Calculated properties

Rh [Fm-3m], Al_Rh-H_i pair, cell with 108 lattice sites, defect–defect distance 3.30 Å, 3 bridging host atoms, H 6-fold coordinated to Rh; r²SCAN; excess relaxation volume of the pair over the two separated defects combined -0.1 Å3; max. displacement of a matrix atom 0.04 angstrom; Bader charge on Al 2.06 e; shortest Al-Rh interatomic distance 2.68 angstrom; off-center displacement of Al 0.01 angstrom; Bader charge on H -0.08 e
aqueous complex formation ([VO(H2O)5]^2+ + C2H3O2^- = [VO(C2H3O2)(H2O)4]^+ + H2O), ligand, in any protonation state: acetate; ωB97M-V/C-PCM//B3LYP-D4 with no outer waters (remark: the same calculation in ωB97M-V/SMD missed its lab check); lg K for complex formation at 25 °C 19.3